NaMnPO5 (P-1) / HSE06 / computed direct gap Eg,dir: 2.455 eV / maximum site-projected spin moment: 2.746 μB
TiAg8 (I4/mmm) / LDA / net magnetic moment μ: 0.09 Bohr magnetons per atom
CoPdAs (F-43m, #216) / HSE06 / computed bandgap: 0.00 eV
HfVSe3Te (Pm, #6), spins ferromagnetic / r2SCAN+D3(BJ) / net magnetic moment μ: 0.21 Bohr magnetons per atom
HfPt2Se3Te3 (P31m, #157) / r2SCAN+D3(BJ) / formation energy from the elements: -0.62 eV per atom
K2NaTa3O9 (P-3m1) / MACE-MPA-0 (machine-learned potential) / shear modulus (VRH average): 109.1 GPa / isotropic Young's modulus in the Voigt–Reuss–Hill (VRH) scheme: 271.9 GPa / C11: 318.0 GPa / C12: 98.39 GPa / C13: 120.7 GPa / C33: 294.6 GPa
MgAs2O6 (P-31m, #162) / PBEsol / cell volume per atom: 10.1 Å^3/atom
LaFe2CoC (P4/mmm) / HSE06 (remark: doubtful: the cell isn't fully relaxed) / cell volume per atom: 14.5 Å^3/atom
Cu2RhCo4Ni (P4/mmm, #123), on the lattice of Ir2RhCo4Ni / rVV10 / net magnetic moment μ: 1.06 Bohr magnetons per atom
Sc2PdSb3 (P-4m2, #115) / SCAN+rVV10 (remark: doubtful) / electronic DOS in a window of about ±0.2 eV centered on the Fermi energy: 0.596 states/eV per atom
Pt3PdGe4 (Pm, #6), on the lattice of Pt3NiGe4 / r2SCAN / ⟨dNN⟩: 2.464 Å / mean bond length between the Pd site and its 10 nearest neighbours: 2.704 Å
Lu3O4At (P4/mmm, #123) / PET-MAD-S 1.6 (machine-learned potential) / C44: 19.00 GPa / Voigt-Reuss-Hill Poisson ratio ν_VRH: 0.244